Computed values

At the r2SCAN meta-GGA level, monoclinic FeCaBa$_2$Se$_6$ in C2/m, no. 12 shows a magnetic moment per atom of 0.40 μB per atom. At the r2SCAN+SOC level, the point defect P$_{Ge}$ (site 1 of 2) in tetragonal Si$_4$CGe$_3$ in P$\bar{4}$m2, no. 115 (substitution level 1/12) shows a density of states within about 0.4 eV of the Fermi energy of 0.134 states/eV per atom. According to DFT (PBEsol), tetragonal Fe$_2$USi$_2$ in I4/mmm, no. 139 has a density of states within about 0.2 eV of the Fermi energy of 0.800 states/eV per atom, a degree of spin polarisation around E$_F$ of -9.44 % and a largest single-site spin moment (m$_{max}$) of 0.418 μB. At the r2SCAN meta-GGA level, cubic WSTe in F$\bar{4}$3m, no. 216 (remark: doubtful: the cell's symmetry or starting geometry may have kept it from a lower structure) shows a lattice parameter a of 10.29 Å. At the r2SCAN+rVV10 level, the point defect Pt$_{Cr}$ in cubic Ir$_3$Cr in Pm$\bar{3}$m, no. 221 (11.1% Pt-doped) shows a density of states within about 0.4 eV of the Fermi energy of 0.753 states/eV per atom, a degree of spin polarisation around E$_F$ of 25.03 %, a cell spin magnetic moment of 11.36 μB and a largest single-site spin moment (m$_{max}$) of 2.463 μB. At the HISS level, the point defect V$_{Cu}$ (q = 0) (next to 4 Cu, 4 Mg and 4 Pd) in orthorhombic Cu$_3$Pd$_3$Mg$_2$ in Pmmm, no. 47 (32-atom host supercell) shows a density of states within about 0.4 eV of the Fermi energy of 0.186 states/eV per atom. According to r2SCAN meta-GGA, the point defect Re$_{Ta}$ (site 2 of 2) in orthorhombic tantalum(V) nitride (substitution level 1/18) has a lattice parameter a of 3.860 Å, a b-axis length of 10.26 Å, a unit-cell parameter c of 10.30 Å, an average nearest-neighbor distance at the 6-coordinate dopant site of 2.072 Å and a ΔV$_{atom}$/V$_{atom}$ of -0.265 %. According to r2SCAN meta-GGA, orthorhombic Ni$_5$Pt$_6$Mo in Immm, no. 71 (remark: doubtful) has a V/N of 13.4 Å^3/atom. At the HSEsol level, a (001)-oriented slab of silver nickelate (around 7 Å in thickness, indices relative to the ordered structure's axes, outermost Ag exchanged for Au) shows a magnetic moment per atom of 0.30 μB per atom. At the BEEF-vdW level, the point defect Cd$_{Ga}$ in orthorhombic Ga$_4$Zn$_3$Mg$_2$ in Fmmm, no. 69 (substitution level 1/16) (remark: doubtful: it includes the strain energy of another functional's geometry) shows an energy of substitution of 0.07 eV. At the MN15-L level, the point defect Br$_{S}$ (1-fold site) in monoclinic ZrPbTl$_2$S$_4$ in C2/c, no. 15 (12.5% Br-doped) shows a calculated maximum gap around the Fermi energy of 1.444 eV and a calculated HOMO-LUMO gap of 0.000 eV. At the vdW-DF3-opt2 level, a (100) slab of orthorhombic CoTi$_3$ in Imm2, no. 44 (8.6 Å thick) shows an E$_{vac}$ − E$_F$ of 3.87 eV. According to DFT-LDA, Pb substituting for Mg in Ca2MgCu2 in P-3m1 (1 in 6) (remark: doubtful: it includes the strain energy of another functional's geometry) has an energy of substitution of -0.27 eV. According to vdW-DF-cx, a (11$\bar{2}$0) slab of rhombohedral CuNiF$_6$ in R$\bar{3}$, no. 148 (7.3 Å thick) (remark: doubtful) has a magnetic moment per atom of 0.20 μB per atom. According to MACE-MPA-0 (machine-learned potential), the point defect Mn$_{Ni}$ in monoclinic NiTi$_3$Ge$_2$Si$_2$ in Pm, no. 6 (substitution level 1/4) has an energy of substitution of 0.22 eV. According to r2SCAN+D3(BJ), a vanadium-on-Ta substitution (4-fold site) in triclinic W$_2$Ta$_2$S$_7$Te in P1, no. 1 (substitution level 1/4) has an energy of substitution of 0.37 eV.